Calculated properties

compound & symmetry & system & functional & remark & result \\
\hline
amorphous In-Ga-Zn oxide (In:Ga:Zn = 2:1:2) & - & In atom (bonded to 4 O and 1 H; to 5 O without the defect; 1.89 Å from the defect) at an O vacancy holding two H (charge +2; as one H on metal and a hydroxyl; the missing O was bonded to 3 In and 1 Zn; nearest metals Zn at 1.9 Å, In at 2.1 Å, In at 2.2 Å, Ga at 3.7 Å and In at 3.8 Å) & LAK on r2SCAN geometries & such values missed their lab check, which had only other elements; a learned potential made the glass & quadrupole coupling constant C_Q of ¹¹⁵In -110 MHz \\
single iron adatom on a bare InP(110) surface & - & - & r2SCAN+rVV10 & functionals disagree on its spin & d$_{TS}$(ad–P), shortest, lowest-barrier hop 2.39 Å; vertical distance above the clean surface's outermost atom at the saddle of the minimum-barrier hop -0.14 Å; QTAIM (Bader) charge at the saddle point of the lowest-barrier hop 0.54 e; abs(m$_{s}$) of the adatom from Hirshfeld partitioning, saddle point of the lowest-barrier hop 3.30 Bohr magnetons \\
antipolar Pbca ZrO$_{2}$ (001) slab in vacuum (6 cation layers) & - & indexed on a 10.1 × 5.3 × 5.1 Å cell, bare, doped with 1 Ti for Zr per 53 Å² cell, dopants in the outermost cation layer & r2SCAN+rVV10 & this method missed its lab check & dopant segregation energy from the center of the film (negative when segregation is favored) -0.908 eV per Ti \\
perovskite SrZrO$_{3}$ with 2 Zr replaced by Hf in a supercell of 8 formula units & - & one quasi-random cell, stress-free, space group P21/m, pseudocubic axes a ≤ b ≤ c & r2SCAN+rVV10 & this method missed its lab check & wavenumber of the soft transverse optical phonon polarised along a 133 1/cm; soft-mode frequency ω$_{s}$ in the b direction 144 1/cm; soft-mode frequency along the c axis 144 1/cm; relative weight of the soft mode in the phonon part of the permittivity (E ∥ a) 0.23; b-axis soft-mode contribution normalized to the b-axis ionic dielectric constant 0.13; c-axis soft-mode contribution normalized to the c-axis ionic dielectric constant 0.13 \\
α-quartz SiO$_{2}$ & P3$_{2}$21, trigonal & pair made of a S atom occupying an O lattice site and a Sn atom occupying a Si lattice site, charge -1, spin 1/2, about C1 symmetry, nucleus: S with 1 Si at 2.04 Å and 1 Sn at 2.49 Å, part of the defect, 2.49 Å from the atom with the most spin & HSE06 & the isotropic part lacks core polarization & ³³S Fermi contact hyperfine coupling 40.4 MHz; dipolar part T of the ³³S hyperfine tensor (A∥ = A$_{iso}$ + 2T) 31.2 MHz \\
β-Ga2O3 & C2/m & C on O's site next to interstitial Li, charge -1, on the O site with 4 Ga at 1.87 to 2.07 Å, atom: Ga with 5 O at 1.92 to 2.20 Å, 1 C at 1.97 Å and 1 Li at 2.25 Å, 2.0 Å from the defect & HSE06 ΔSCF on r2SCAN geometries & such values missed their lab check, which had only other elements & Ga 2p core-level shift relative to the same site in the perfect crystal -0.97 eV; Ga 2p BE shift referenced to the mean over Ga sites in the pristine host -1.01 eV \\
N$_{2}$H$_{4}$* + Cl* → NH$_{2}$NH* + HCl* on Mo(110) (5.3 Cl/nm² precoverage) & - & 1.12 nm² cell & RPBE//rev-vdW-DF2 & the layer rearranges into a higher form than its reference, and a lower one may exist & activation barrier from reactants adsorbed at infinite separation 1.10 eV \\
amorphous InGaZnO$_{4}$ slab, bare before 1.7 HF per nm² were added & - & recoil ejection of F from the surface, kick along the outward normal to the F atom, which has 1 F-Ga bond to the surface and lies 0.36 Å below the highest atom, 1.16 nm² cell at 0 K, one trajectory after a recoil of 6.48 eV & r2SCAN molecular dynamics & a learned potential made the glass & fluorine height increase Δh at 6.85 fs 0.54 Å; fluorine height increase Δh at 14.69 fs 1.07 Å; fluorine height increase Δh at 23.61 fs 1.57 Å; fluorine height increase Δh at 34.11 fs 2.06 Å; fluorine height increase Δh at 46.11 fs 2.55 Å; fluorine height increase Δh at 59.61 fs 3.04 Å \\
amorphous Si3N4 with 4.3 NH2 and 4.3 NH per nm² & - & band of the symmetric N-H stretch of NH2 bonded to Si (2 modes per cell) at the reacting site before the step N-H* + HfCl4 → N-HfCl3* + HCl, 1.2 nm² cell & PBEsol & one small patch, and a learned potential made the glass & average length of the bonds undergoing the stretching vibration 1.024 Å \\
the reaction HCOOH* → HCO* + OH* on Rh(111) precovered with 1.3 hfac per nm² & - & 1.57 nm² cell, hfac: hexafluoroacetylacetonate & RPBE//rev-vdW-DF2 & the barrier may be too high, as the path starts above the reactants' lowest state; the clean surface's value is doubtful; the clean surface's cell may differ in width & ΔΔE_TS (covered − clean, each vs. gas phase) 0.07 eV \\
IrSi & Pnma, orthorhombic & interstitial Cl, under 1 bar of Cl2, if no compound forms & r2SCAN+rVV10 on rescaled r2SCAN geometries & not checked against measurements; the small cell strains the interstitial, raising its energy & log10 of the equilibrium concentration of dissolved Cl in atoms per host atom at 100 °C -69.2; log10 of the equilibrium concentration of dissolved Cl in atoms per host atom at 400 °C -40.5; log10 of the equilibrium concentration of dissolved Cl in atoms per host atom at 800 °C -27.1 \\
hydroxylated m-HfO$_{2}$($\bar{1}$11) (2.3 terminal OH and 2.3 μ-OH per nm²) & - & band of the bend of OH bonded to two Hf (the higher in wavenumber of 2 such; one mode per cell) at the reacting site before the step O-HfCl3* + H2O → O-HfCl2(OH)* + HCl (earlier: HfCl4 binds at O-H and loses Cl as HCl), 1.3 nm² cell & PBEsol & not checked against measurements & per-cell infrared absorption intensity for light polarized normal to the surface 67 km/mol \\
zinc-blende SiC & - & Sc atom occupying a Si lattice site, net spin 1 μB at charge 0 and 0 μB at charge -1 & HSE06 & such values missed their lab check & E$_{rel}$ (q = 0, from the q = -1 geometry) 0.40 eV; electron–phonon coupling strength (Huang–Rhys factor) in charge state 0, from the geometry of charge state -1 7.5; ħω_eff, charge state q = 0, along the 0/-1 configuration coordinate 47 meV; E$_{rel}$ (q = -1, from the q = 0 geometry) 0.49 eV; electron–phonon coupling strength (Huang–Rhys factor) in charge state -1, from the geometry of charge state 0 8.9; ħω_eff, charge state q = -1, along the 0/-1 configuration coordinate 50 meV \\
MoCl$_{5}$/Si-terminated Mo$_{3}$Si(110) with an H precoverage of 14.8 nm⁻² & - & 1.35 nm² cell & rev-vdW-DF2 & the layer rearranges into a higher form than its reference, and a lower one may exist & shortest Mo–Si bond length between adsorbate and surface 2.73 Å; d$_{min}$(Mo_ads-Mo_surf) 2.75 Å; shortest Cl–Si bond length between adsorbate and surface 2.21 Å; shortest Cl–Mo bond length between adsorbate and surface 2.57 Å; longest Mo–Cl bond in the adsorbed species 2.53 Å \\
OsSi & Pm$\bar{3}$m, cubic & freestanding [110]-oriented nanowire, 0.56 nm in diameter,, 8 atoms per repeat, as Os4Si4 & r2SCAN & this method missed its lab check on elements' work functions; magnetic here, unlike the bulk, perhaps spuriously & workfunction ϕ 4.92 eV \\
the reaction SiClCH3* → CH3* + SiCl* on Si/Ti-terminated C54-TiSi2(131) (axes a < b < c) & - & - & harmonic transition-state theory on optB88-vdW//rev-vdW-DF2 & the same calculation in rev-vdW-DF2 missed its lab check on barriers & log10(k$_{f}$/s⁻¹) at 200 °C -1.8; log10(k$_{f}$/s⁻¹) at 300 °C 0.7; log10(k$_{f}$/s⁻¹) at 400 °C 2.4; log10 of the site-normalized backward rate constant in s⁻¹ at unit coverages, 300 °C 2.7 \\